NiCoSi$_4$ (P4/mmm), neutral antisite Si on the Co sublattice, 24-atom host supercell, chemical potentials taken from the elemental phases
functional: PBE
remark: doubtful: it includes the strain energy of another functional's geometry
formation energy: 3.81 eV

Al4PAs3 (Amm2), neutral Al vacancy (next to 3 As and 1 P), 32-atom cell, from the pure elements
functional: PBE+D3(BJ)
remark: doubtful: it includes the strain energy of another functional's geometry
formation energy: 4.27 eV

Ti$_3$YBa$_2$O$_8$ (P4/mmm), neutral O-site vacancy (site 3 of 3), 28-atom host supercell, chemical potentials taken from the elemental phases
functional: SevenNet-0 (machine-learned potential)
formation energy: 5.32 eV

InGaP2 (P3m1), neutral P vacancy (next to 3 Ga and 1 In), 36-atom cell, from the pure elements
functional: PBEsol
remark: doubtful
formation energy: 2.74 eV

GeC$_3$ (P-4m2), neutral Ge-site vacancy, C-rich limit, 32-atom supercell
functional: PBEsol
formation energy: 4.56 eV

alpha-beryllium bromide, neutral Xe interstitial, Be-rich limit, 30-atom supercell
functional: r2SCAN+D3(BJ)
formation energy: 2.22 eV

AlN, neutral N vacancy in a sheet, 32-atom cell, Al-rich
functional: PBE
formation energy: 3.13 eV

MoWS$_2$Se$_2$ (Pm), neutral Mo-site vacancy (site 2 of 2), 24-atom host supercell, chemical potentials taken from the elemental phases
functional: r2SCAN+D3(BJ)
formation energy: 5.81 eV

Zn$_3$CdS$_3$Se (P3m1), neutral antisite Se on the S sublattice (next to 3 Cd and 1 Zn), +3% biaxial strain in the (0001) plane of the ordered structure, 32-atom supercell, referenced to the pure elements
functional: PBE+D4
remark: doubtful: it includes the strain energy of another functional's geometry
formation energy: 0.58 eV

RhNiAs (P4/nmm), neutral Rh vacancy, 24-atom cell, from the pure elements
functional: PBEsol
formation energy: 0.96 eV

TiMgSnTe$_4$, neutral Ti-site vacancy in a sheet, 28-atom host supercell, chemical potentials taken from the elemental phases
functional: PBE
formation energy: 1.78 eV

NbPS (Immm), neutral Nb-site vacancy, 30-atom host supercell, chemical potentials taken from the elemental phases
functional: r2SCAN
remark: doubtful: it includes the strain energy of another functional's geometry
formation energy: 2.29 eV

NbWSe4 (P-6m2), neutral Nb-on-W antisite, 24-atom cell, from the pure elements
functional: r2SCAN+D3(BJ)
formation energy: -1.13 eV

CuAl (R-3m), neutral Al-site vacancy, Al-rich limit, 32-atom supercell
functional: PBE
formation energy: 1.17 eV

ordered Ge$_{0.2}$Si$_{0.8}$ (R3m), neutral Si self-interstitial, Si-rich limit, 40-atom supercell
functional: SCAN
remark: doubtful: it includes the strain energy of another functional's geometry
formation energy: 4.18 eV

Al$_4$Ga$_2$PAs$_5$ (P3m1), neutral antisite Ga on the As sublattice (site 4 of 5), 36-atom host supercell, chemical potentials taken from the elemental phases
functional: PBEsol
remark: doubtful
formation energy: 2.91 eV

AlInScAs$_3$ (P3m1), neutral In self-interstitial, 24-atom host supercell, chemical potentials taken from the elemental phases
functional: r2SCAN
remark: doubtful: it includes the strain energy of another functional's geometry
formation energy: 1.83 eV

Cd$_3$SeTe$_2$ (P3m1), neutral Te-site vacancy (site 1 of 4), 36-atom host supercell, chemical potentials taken from the elemental phases
functional: PBEsol
remark: doubtful
formation energy: 2.32 eV

Ga$_4$P$_3$N (P-43m), neutral F interstitial, 32-atom host supercell, chemical potentials taken from the elemental phases
functional: PBE
formation energy: -1.22 eV

MgKP (P4/nmm), neutral P self-interstitial, 24-atom host supercell, chemical potentials taken from the elemental phases
functional: r2SCAN
remark: doubtful: it includes the strain energy of another functional's geometry
formation energy: 2.04 eV

GaAlSb2 (Cm), neutral Al-on-Ga antisite (site 1 of 3), 36-atom cell, from the pure elements
functional: LDA
formation energy: -0.05 eV

W$_2$Nb$_2$Se$_5$Te$_3$ (P3m1), neutral antisite Nb on the W sublattice (site 2 of 2), 36-atom host supercell, chemical potentials taken from the elemental phases
functional: LDA
remark: doubtful: it includes the strain energy of another functional's geometry
formation energy: -1.26 eV

SnGeSeTe (R3m), neutral H interstitial, 28-atom cell, from the pure elements
functional: PBEsol
remark: doubtful
formation energy: 0.92 eV

Pt$_2$Si$_3$ (P6$_3$/mmc), neutral antisite Pt on the Si sublattice (4-fold site), Si-rich limit, 30-atom supercell
functional: PBE
formation energy: 1.57 eV

Cu$_2$Y (Imma), neutral Cu-site vacancy, Y-rich limit, 24-atom supercell
functional: LDA
remark: doubtful: it includes the strain energy of another functional's geometry
formation energy: 0.93 eV

Zn$_3$HgMgS$_5$ (Cm), neutral Zn-site vacancy (site 2 of 3), 30-atom host supercell, chemical potentials taken from the elemental phases
functional: MACE-MPA-0 (machine-learned potential)
formation energy: 3.83 eV

Li4AgF5 (C2/m), neutral Li vacancy (6-fold site), 30-atom cell, from the pure elements
functional: PBEsol
formation energy: 4.87 eV

ordered CoGe$_{0.25}$Si$_{0.75}$ (R3), neutral Si-site vacancy, 32-atom host supercell, chemical potentials taken from the elemental phases
functional: r2SCAN
formation energy: 1.88 eV

ordered W$_{0.25}$Mo$_{0.75}$Te$_2$ (Imm2), neutral Te-site vacancy (site 3 of 4), 24-atom host supercell, chemical potentials taken from the elemental phases
functional: r2SCAN+rVV10
formation energy: 3.06 eV

ZrHf$_3$Si$_4$Se$_2$S$_2$ (Cm), neutral antisite Se on the S sublattice, 48-atom host supercell, chemical potentials taken from the elemental phases
functional: PBE
remark: doubtful: it includes the strain energy of another functional's geometry
formation energy: 0.62 eV

In2GaAlN4 (I-4), neutral Al-on-Ga antisite, 32-atom cell, from the pure elements
functional: LDA
remark: doubtful: it includes the strain energy of another functional's geometry
formation energy: -1.81 eV

TiN (titanium nitride) (I4/mmm), neutral N self-interstitial, -1% biaxial (001) strain, 32-atom supercell, N-rich conditions
functional: WC
remark: doubtful: it includes the strain energy of another functional's geometry
formation energy: 4.81 eV